DFT results

aqueous-phase Si–N bond cleavage by H2O, assisted by H3PO4, at the Si(NH2)2-NH linkage of the ring Si(NH2)2NH(SiH2NH)3 (cluster model of silicon nitride) (3 additional explicit water molecules, 1 M etchant, associative mechanism) was studied in LC-ωPBE-D3(BJ)/SMD//B3LYP-D4 (remark: this method missed its lab check), where its ΔG of the seventh saddle point relative to separated reactants, transfer of H, 25 °C equals -32.2 kJ mol⁻¹, its Gibbs free energy of intermediate 7 (adduct) relative to the separated reactants at 25 °C equals -33.7 kJ mol⁻¹, its Gibbs energy of the eighth transition state relative to the separated reactants (Si-N breaks, 25 °C) equals -12.8 kJ/mol and its Gibbs free energy change from the separated reactants to the product complex at 25 °C equals -84.9 kJ mol⁻¹.